First-principles data

[r2SCAN+rVV10] clean (001) surface of C54-TiSi2, full inhibitor layer of bis(dimethylamino)dimethylsilane (bound by SiMe2(NMe2)2 → SiC4H12N* + C2H6N*), inhibitor coverage 1.3 nm⁻² (molecules), 1.57 nm² cell (remark: the slab has a lower form): diameter of the widest opening once the most weakly held molecule is removed = 6.6 Å, fraction of the surface covered by the molecules' van der Waals spheres = 0.80, diameter of the widest opening = 2.4 Å, mean height of the molecules' top atoms above the surface = 4.4 Å
[r2SCAN+rVV10] aminated (001) surface of monoclinic HfO2 with bridging NH2 and OH densities of 3.8 and 3.8 nm⁻², respectively, full inhibitor layer of aniline (bound by aniline + NH2* → C6H6N* + NH3), inhibitor coverage 3.8 nm⁻² (molecules), 1.06 nm² cell (remark: the slab has a lower form): diameter of the widest opening once the most weakly held molecule is removed = 4.9 Å, fraction of the surface covered by the molecules' van der Waals spheres = 0.88, diameter of the widest opening = 0.9 Å, mean height of the molecules' top atoms above the surface = 5.1 Å
[r2SCAN+rVV10] clean TiN(100) surface, full inhibitor layer of ethanethiol (bound by EtSH → C2H5S* + ½ H2), inhibitor coverage 5.0 nm⁻² (molecules), 1.78 nm² cell: diameter of the widest opening once the most weakly held molecule is removed = 2.4 Å, fraction of the surface covered by the molecules' van der Waals spheres = 0.93, diameter of the widest opening = 1.2 Å, mean height of the molecules' top atoms above the surface = 5.0 Å
[r2SCAN+rVV10] hydroxylated ZrO2(-111) in the monoclinic phase, with 4.5 bridging OH/nm², full inhibitor layer of ethanol (bound by EtOH + OH* → C2H5O* + H2O), inhibitor coverage 4.5 nm⁻² (molecules), 1.33 nm² cell: diameter of the widest opening once the most weakly held molecule is removed = 3.4 Å, fraction of the surface covered by the molecules' van der Waals spheres = 0.75, diameter of the widest opening = 2.5 Å, mean height of the molecules' top atoms above the surface = 3.0 Å